Simulation summary

| Crystal | System | Functional | Calculated band gap [eV] | observed |
|---|---|---|---|---|
| CrNbSeS3 | sheet | DFT (PBEsol) | 0.00 | - |
| tetragonal perovskite barium metatitanate | - | hybrid DFT (HSE06) | 3.29 | band gap 3.3 eV (n-type) |